{"compound": "Hf2Ru3N5", "space_group": "I4/mmm", "method": "SevenNet-0 (machine-learned potential)", "softest optical mode frequency at q = 0 (negative if unstable) [1/cm]": -295.5}
{"compound": "M'-LuTaO4", "space_group": "P2/c", "system": "+0.75% biaxial strain in the (010) plane", "method": "HSE", "theoretical minimum direct energy gap [eV]": 5.985, "median of the energy distribution of optical transitions [eV]": 10.53}
{"compound": "C3H5AuFN", "space_group": "P21/m", "method": "HISS", "remark": "doubtful", "CBM effective mass [mₑ]": 1.48}
{"compound": "Ca2MgAuN", "space_group": "P4/mmm", "system": "on the lattice of Ca2MgZnN", "method": "r²SCAN", "K0 [GPa]": 59}
{"compound": "Co4PtNi4", "space_group": "I4/mmm", "system": "+1.2% uniaxial strain along [100]", "method": "PBEsol+DMFT", "theoretical band-gap energy [eV]": 0.00}
{"compound": "Cs2GeI4", "space_group": "I4/mmm", "method": "GGA-PBEsol", "enthalpy of formation [eV per atom]": -1.23}
{"compound": "AgCo4", "space_group": "I4/m", "method": "PET-OMat-S (machine-learned potential)", "polycrystalline shear modulus in the Voigt-Reuss-Hill approximation [GPa]": 59.48, "VRH-averaged elastic modulus E [GPa]": 158.7, "c11 [GPa]": 226.3, "c12 [GPa]": 111.2, "c13 [GPa]": 139.4, "c33 [GPa]": 204.8}
{"compound": "InSbSe2", "space_group": "R-3m", "method": "GGA-PBEsol", "enthalpy of formation [eV per atom]": -0.30}
{"compound": "CaMg2Hf9P3", "space_group": "P-3m1", "method": "v2-sregTM", "density of states N(E) averaged over approximately EF ± 0.4 eV [states/eV per atom]": 0.646}
{"compound": "CuHg2GaSe4", "space_group": "Ama2", "method": "SOGGA11-X", "remark": "doubtful: it includes the strain energy of another functional's geometry", "energy difference ΔE with respect to the I-4 ordered configuration [meV per atom]": 8.137}
{"compound": "ordered K0.5Na0.5BaBr3", "space_group": "R3", "method": "PET-OMAD-S (machine-learned potential)", "c44 [GPa]": 5.09, "Hill-averaged Poisson ratio": 0.365, "speed of sound (longitudinal, polycrystalline) [km/s]": 2.330, "speed of sound (shear waves, polycrystal) [km/s]": 1.073, "θD from the mean sound velocity [K]": 106.9}
{"compound": "ordered Hf0.75Zr0.25O2", "space_group": "I-42m", "system": "+2% biaxial strain in the (001) plane, other dimensions held", "method": "DFT-LDA", "remark": "doubtful", "hole eff. mass (directional harmonic avg.) [mₑ]": 1.412}